Computed values

| crystal | space group | system | functional | result |
|---|---|---|---|---|
| Mn3Al2Hf | P4/mmm | applied [100]–[001] shear of +1.8% | TASK | electronic DOS in a window of about ±0.2 eV centered on the Fermi energy 0.553 states/eV per atom; spin polarisation in the vicinity of the Fermi level -40.05 %; largest local spin magnetic moment μ_spin 3.708 μB |
| Nb4C3N | Cmmm | at the lattice parameters of Hf4C3N | TM | electronic DOS in a window of about ±0.2 eV centered on the Fermi energy 0.301 states/eV per atom |
| Al2La6O | Fm-3m | +0.75% uniaxial deformation along [110] | hybrid DFT (HSE06) | electronic DOS in a window of about ±0.2 eV centered on the Fermi energy 0.710 states/eV per atom; strain energy E_s 0.303 meV atom⁻¹; uniaxial stress (+ tensile, − compressive) 0.491 GPa |
| Sn3S3Se2Te | P3m1 | - | DFT (LDA) | electronic DOS in a window of about ±0.2 eV centered on the Fermi energy 0.399 states/eV per atom |
| CdSn2Se2Te | P3m1 | +1.5% biaxial strain in the (0001) plane | rev-vdW-DF2 | electronic DOS in a window of about ±0.2 eV centered on the Fermi energy 0.035 states/eV per atom |
| WHf | Fd-3m | - | DFT (PBEsol) | electronic DOS in a window of about ±0.2 eV centered on the Fermi energy 1.119 states/eV per atom; mean magnitude of the group velocity on the Fermi surface 5.482 10⁵ m/s |
| Nb2HfTe6 | P-31m | - | rVV10 | electronic DOS in a window of about ±0.2 eV centered on the Fermi energy 0.683 states/eV per atom |
| Ru4CoAl5 | P4/mmm | - | hybrid DFT (HSE06) | electronic DOS in a window of about ±0.2 eV centered on the Fermi energy 0.493 states/eV per atom |
| In3AuBa2 | Cm | - | optB86b-vdW | electronic DOS in a window of about ±0.2 eV centered on the Fermi energy 0.677 states/eV per atom |
| η-Hf3N2 | - | - | DFT (LDA) | electronic DOS in a window of about ±0.2 eV centered on the Fermi energy 0.387 states/eV per atom |
| CaYTiPt2 | I-4m2 | on the lattice of CaScTiPt2 | r²SCAN+SOC | electronic DOS in a window of about ±0.2 eV centered on the Fermi energy 0.739 states/eV per atom |
| SnAu2Ba2 | Immm | (100)-plane biaxial strain: +3% | r²SCAN+SOC | electronic DOS in a window of about ±0.2 eV centered on the Fermi energy 0.323 states/eV per atom; mean in-plane stress (negative in compression) 1.777 GPa |